First-principles data

surface reaction SiClCH3* → SiCH3* + Cl* on the Si-terminated MnP-type RhSi(011) surface (axes b < a < c); rev-vdW-DF2; Si-Cl bond length in the transition state (breaking bond) 3.25 angstrom; ν_imag of the transition state (magnitude, slab frozen) 82 cm^-1; net Bader charge of the adsorbate at the transition state 0.17 e; change in forward activation energy on including zero-point energy -0.02 eV
SiClN(CH3)2* dissociation to SiN(CH3)2* + Cl* on the CoSi(100) surface exposing both Co and Si; rev-vdW-DF2 (remark: the saddle has no imaginary mode on a rigid slab; an earlier saddle may be higher); Si-Cl bond length in the transition state (breaking bond) 2.74 angstrom; net Bader charge of the adsorbate at the transition state -0.07 e; change in forward activation energy on including zero-point energy -0.06 eV